First-principles data

| Crystal | Space group | System | Theory | Calculated VBM–CBM gap [eV] | experiment |
|---|---|---|---|---|---|
| Ti8Fe2ZnCd | I4/mmm | +1.5% uniaxial strain along [001] | r2SCAN+rVV10 | 0.00 | - |
| tetragonal Co2 Fe1 Pt1 | P4/mmm | - | r2SCAN+SOC | 0.00 | - |
| orthorhombic titanium monoboride | Cmcm | - | revTPSS | 0.00 | TiB (Pnma): band gap 0 eV (a metal, no gap) |
| trigonal C6 V1 Zr5 | P-3m1 | - | HSE06 hybrid DFT | 0.00 | - |